With r2SCAN+rVV10, we obtain for a free-standing (100) ZnO slab (bct, P42/mnm) comprising 6 cation layers (Miller indices referred to a 5.5 × 5.5 × 3.3 Å cell, 2×1 surface cell, 4 H$_2$O adsorbed per 36 Å² cell on each surface) (remark: not checked against measurements) a mean bond length in cation layer 1 (counted from the surface, mean of both faces) of 1.968 Å, a mean bond length in cation layer 2 (counted from the surface, mean of both faces) of 1.968 Å and a mean bond length in cation layer 3 (counted from the surface, mean of both faces) of 1.967 Å. Calculations on a free-standing HfO$_2$ slab (parent phase: antipolar orthorhombic Pbca, orientation: (201), cation layers: 8) (top and bottom surfaces each with 3 H$_2$O added per 74 Å², Miller indices of the 10.0 × 5.2 × 5.0 Å cell) with r2SCAN+rVV10 (remark: not checked against measurements; sensitive to the arrangement of H) yield a mean bond length in cation layer 1 (counted from the face with the higher vacuum level) of 2.077 Å, a mean bond length in cation layer 2 (counted from the face with the higher vacuum level) of 2.133 Å, a mean bond length in cation layer 3 (counted from the face with the higher vacuum level) of 2.132 Å, a mean bond length in cation layer 4 (counted from the face with the higher vacuum level) of 2.132 Å, a mean bond length in cation layer 5 (counted from the face with the higher vacuum level) of 2.132 Å and a mean bond length in cation layer 6 (counted from the face with the higher vacuum level) of 2.132 Å. Calculations on a free-standing (0001) film of 4 cation layers cut from hexagonal (P-3m1) La2O3 (indexed on a 3.9 × 3.9 × 6.1 Å cell, 2×2 cell, with 1 × (3 O replaced by 2 N) on each face per 53 Å² cell) with r2SCAN+rVV10 (remark: not checked against measurements) yield a mean bond length in cation layer 1 (counted from the surface, mean of both faces) of 2.425 Å and a mean bond length in cation layer 2 (counted from the surface, mean of both faces) of 2.445 Å. With r2SCAN+rVV10, we obtain for a free-standing (110) film of 8 cation layers cut from cubic (fluorite, Fm-3m) CeO2 (at +2% biaxial strain, bare) (remark: not checked against measurements) a mean bond length in cation layer 1 (counted from the surface, mean of both faces) of 2.282 Å, a mean bond length in cation layer 2 (counted from the surface, mean of both faces) of 2.366 Å, a mean bond length in cation layer 3 (counted from the surface, mean of both faces) of 2.363 Å and a mean bond length in cation layer 4 (counted from the surface, mean of both faces) of 2.366 Å.